Calculated properties

Within hybrid DFT (HSE06), the Si–Si complex (Si_Hf–Si_Hf) in ordered Hf₀.₅Zr₀.₅O₂ [Pc] (polar orthorhombic phase, Hf and Zr in alternate (001) planes, charge -1, spin 1/2, about C1 symmetry, nucleus: Zr with 8 O at 2.15 to 2.62 Å, with the most spin) (remark: this charge is never the stable one) is found to have a net spin within the atom's Voronoi cell of 0.624 electrons, a local s-channel spin population (PAW-sphere projection) of 0.051 electrons, a PAW-sphere p spin population of the atom of -0.002 electrons, an atomic d spin population ρd (PAW sphere) of 0.461 electrons and a f-orbital spin population in the atom's PAW sphere of 0.001 electrons.